Computed values

| Crystal | Space group | Method | Result |
|---|---|---|---|
| Bi₂MnO₄ | P4₂/mbc, no. 135 | r²SCAN+rVV10 | net spin moment 0.00 μB/atom |
| ZnCN2 | I-42d | hybrid DFT (HSE06) | calculated smallest direct gap 5.30 eV |